When Cu4Co4Pt2MnNi (#139) is calculated with GGA-PBEsol, the energy of mixing from Cu2Co2PtNi and Cu2Co2PtMn in the P4/mmm structure is -36.31 meV/atom, the Poisson's ratio (Hill average) is 0.301, the longitudinal speed of sound in a polycrystal is 5.283 km/s, the transverse speed of sound in a polycrystal is 2.818 km/s and the elastic Debye temperature is 411.1 K.